| Compound | Theory | Remark | Calculated energy gap of the insulator [eV] |
|---|---|---|---|
| amorphous P0.9B0.1O2.4 on 4H-SiC | dielectric-dependent PBE0 | a learned potential made the glass | 9.627 |
| a-Si0.8Ti0.2O2/GaN stack | dielectric-dependent PBE0 | a learned potential made the glass | 7.757 |
| a-Ga0.6La0.4O1.5/4H-SiC stack | dielectric-dependent PBE0 | a learned potential made the glass | 5.196 |
| amorphous Hf2Y2O7 on Ga2AsSb | dielectric-dependent PBE0 | a learned potential made the glass; this method failed its lab check | 6.184 |